Simulation summary

Formula  Symmetry  System  measured  Functional  Result
marcasite-type OsP2  Pnnm  (010) surface, 17.7 Å film  -  DFT-PBEsol  conduction band minimum below the vacuum level 4.93 eV
ordered Ga₀.₇₅Al₀.₂₅As  P1  under +1% of biaxial strain in the (001) plane ({311} on the underlying cubic axes)  Ga0.75Al0.25As (alloy, F-43m): band gap = 1.81 eV (film, 300 K, direct, reflectivity)  PW91  computed widest band gap in the vicinity of the Fermi level 0.691 eV; computed energy gap between occupied and unoccupied states 0.691 eV